DFT results

MoO3 (Cmcm, No. 63), holes by r2SCAN+SOC (remark: The undoped crystal's own electrons and holes change the coefficient by 10 μV/K or more up to 10¹⁸ per cm³ at 300 K, up to 10²⁰ at 600 K and up to 10²⁰ at 900 K, and the second set's often at heavier doping and lower temperature too. Those values, of which some even have their sign reversed, hang on the gap, and on giving electrons and holes the same relaxation time. r2SCAN usually makes a gap too narrow. HSE06 gives these bands a gap of 1.10 eV) → 900 K Seebeck coefficient when doped to 1e+18 carriers per cubic centimeter -171 uV/K, 900 K Seebeck coefficient when doped to 1e+19 carriers per cubic centimeter -152 uV/K, 900 K Seebeck coefficient when doped to 1e+20 carriers per cubic centimeter 112 uV/K, 900 K Seebeck coefficient when doped to 1e+21 carriers per cubic centimeter 173 uV/K
tetragonal BaTiO3 (P4mm), electrons by r2SCAN+SOC → 900 K Seebeck coefficient when doped to 1e+18 carriers per cubic centimeter -675 uV/K, 900 K Seebeck coefficient when doped to 1e+19 carriers per cubic centimeter -477 uV/K, 900 K Seebeck coefficient when doped to 1e+20 carriers per cubic centimeter -281 uV/K, 900 K Seebeck coefficient when doped to 1e+21 carriers per cubic centimeter -105 uV/K
RbAuO2 (Cmcm), holes by HSE06+SOC → 900 K Seebeck coefficient when doped to 1e+18 carriers per cubic centimeter 833 uV/K, 900 K Seebeck coefficient when doped to 1e+19 carriers per cubic centimeter 634 uV/K, 900 K Seebeck coefficient when doped to 1e+20 carriers per cubic centimeter 436 uV/K, 900 K Seebeck coefficient when doped to 1e+21 carriers per cubic centimeter 239 uV/K
KHTeOF4 (P2_1, No. 4), holes by r2SCAN+SOC (remark: The holes are so heavy that they may hop rather than move in bands, which the calculation assumes) → 900 K Seebeck coefficient when doped to 1e+18 carriers per cubic centimeter 849 uV/K, 900 K Seebeck coefficient when doped to 1e+19 carriers per cubic centimeter 651 uV/K, 900 K Seebeck coefficient when doped to 1e+20 carriers per cubic centimeter 452 uV/K, 900 K Seebeck coefficient when doped to 1e+21 carriers per cubic centimeter 250 uV/K
ZnSnSbP (Cc), holes by r2SCAN+SOC (remark: The undoped crystal's own electrons and holes change the coefficient by 10 μV/K or more up to 10¹⁸ per cm³ at 600 K and up to 10¹⁹ at 900 K, and the second set's often at heavier doping and lower temperature too. Those values hang on the gap, and on giving electrons and holes the same relaxation time. r2SCAN usually makes a gap too narrow. HSE06 gives these bands a gap of 0.91 eV) → 900 K Seebeck coefficient when doped to 1e+18 carriers per cubic centimeter 63 uV/K, 900 K Seebeck coefficient when doped to 1e+19 carriers per cubic centimeter 350 uV/K, 900 K Seebeck coefficient when doped to 1e+20 carriers per cubic centimeter 203 uV/K, 900 K Seebeck coefficient when doped to 1e+21 carriers per cubic centimeter 94 uV/K
BS2F3 (C2/c, No. 15), holes by r2SCAN+SOC → 900 K Seebeck coefficient when doped to 1e+18 carriers per cubic centimeter 791 uV/K, 900 K Seebeck coefficient when doped to 1e+19 carriers per cubic centimeter 593 uV/K, 900 K Seebeck coefficient when doped to 1e+20 carriers per cubic centimeter 394 uV/K, 900 K Seebeck coefficient when doped to 1e+21 carriers per cubic centimeter 197 uV/K
SnMgAg2Se4 (I-42m, No. 121), holes by r2SCAN+SOC (remark: The undoped crystal's own electrons and holes change the coefficient by 10 μV/K or more up to 10¹⁸ per cm³ at 600 K and up to 10¹⁹ at 900 K, and the second set's often at heavier doping and lower temperature too. Those values, of which some even have their sign reversed, hang on the gap, and on giving electrons and holes the same relaxation time. r2SCAN usually makes a gap too narrow. HSE06 gives these bands a gap of 0.97 eV) → 900 K Seebeck coefficient when doped to 1e+18 carriers per cubic centimeter -139 uV/K, 900 K Seebeck coefficient when doped to 1e+19 carriers per cubic centimeter 269 uV/K, 900 K Seebeck coefficient when doped to 1e+20 carriers per cubic centimeter 342 uV/K, 900 K Seebeck coefficient when doped to 1e+21 carriers per cubic centimeter 173 uV/K
Sn2SiF8 (C2/m, No. 12), conduction-band electrons by r2SCAN+SOC → 900 K Seebeck coefficient when doped to 1e+18 carriers per cubic centimeter -761 uV/K, 900 K Seebeck coefficient when doped to 1e+19 carriers per cubic centimeter -563 uV/K, 900 K Seebeck coefficient when doped to 1e+20 carriers per cubic centimeter -364 uV/K, 900 K Seebeck coefficient when doped to 1e+21 carriers per cubic centimeter -163 uV/K
InSb2S4Cl (C2/m), holes by r2SCAN+SOC → 900 K Seebeck coefficient when doped to 1e+18 carriers per cubic centimeter 764 uV/K, 900 K Seebeck coefficient when doped to 1e+19 carriers per cubic centimeter 566 uV/K, 900 K Seebeck coefficient when doped to 1e+20 carriers per cubic centimeter 369 uV/K, 900 K Seebeck coefficient when doped to 1e+21 carriers per cubic centimeter 187 uV/K
MgBaO2 (P4/nmm, No. 129), conduction-band electrons by HSE06+SOC → 900 K Seebeck coefficient when doped to 1e+18 carriers per cubic centimeter -561 uV/K, 900 K Seebeck coefficient when doped to 1e+19 carriers per cubic centimeter -364 uV/K, 900 K Seebeck coefficient when doped to 1e+20 carriers per cubic centimeter -179 uV/K
Ag2Ga2Te3Se (C2), electrons by r2SCAN+SOC (remark: The undoped crystal's own electrons and holes change the coefficient by 10 μV/K or more up to 10¹⁸ per cm³ at 900 K, and the second set's often at heavier doping and lower temperature too. Those values hang on the gap, and on giving electrons and holes the same relaxation time. r2SCAN usually makes a gap too narrow. HSE06 gives these bands a gap of 1.11 eV) → 900 K Seebeck coefficient when doped to 1e+18 carriers per cubic centimeter -329 uV/K, 900 K Seebeck coefficient when doped to 1e+19 carriers per cubic centimeter -173 uV/K, 900 K Seebeck coefficient when doped to 1e+20 carriers per cubic centimeter -98 uV/K
titanite-type TaAlCaO5, holes by r2SCAN+SOC → 900 K Seebeck coefficient when doped to 1e+18 carriers per cubic centimeter 823 uV/K, 900 K Seebeck coefficient when doped to 1e+19 carriers per cubic centimeter 625 uV/K, 900 K Seebeck coefficient when doped to 1e+20 carriers per cubic centimeter 427 uV/K, 900 K Seebeck coefficient when doped to 1e+21 carriers per cubic centimeter 232 uV/K